crystal  system  method  remark  total energy difference with respect to the Pca2_1 ferroelectric film [meV per formula unit]
polar Pca2₁ phase of Hf0.5Zr0.5O2 with 6.25 cat.% La and compensating vacancies on 1.56% of O sites  in-plane cell vectors of the polar phase's (001) plane scaled by -1% biaxial strain, own orientation of lowest energy, one special quasi-random Hf15Zr15La2O63 cell  HSE06 on r²SCAN+rVV10 geometries  not checked against measurements  0.0
vacancy-compensated Ba-doped HfO2 in the antipolar Pbca structure, 3.12% Ba on cation sites, 1.56% V_O on O sites  in-plane cell vectors of the polar phase's (111) plane scaled by +3% biaxial strain, own orientation of lowest energy, one special quasi-random Hf31BaO63 cell  r²SCAN+rVV10  not checked against measurements  -0.9
ZrO2 in the tetragonal P42/nmc structure with Ba replacing 3.12% of the cations, charge-balanced by vacancies on 1.56% of the O sites  in-plane cell vectors of the polar phase's (001) plane scaled by +1% biaxial strain, own orientation of lowest energy, one special quasi-random Zr31BaO63 cell  DFT-PBEsol  the same calculation in r2SCAN+rVV10 missed its lab check; the tetragonal cell is distorted, and is tetragonal only on average  26.9
vacancy-compensated Mg-doped Hf0.5Zr0.5O2 in the antipolar Pbca structure, 3.12% Mg on cation sites, 1.56% V_O on O sites  in-plane cell vectors of the polar phase's (001) plane scaled by +2% biaxial strain, own orientation of lowest energy, one special quasi-random Zr16Hf15MgO63 cell  HSE06 on r²SCAN+rVV10 geometries  not checked against measurements  -12.5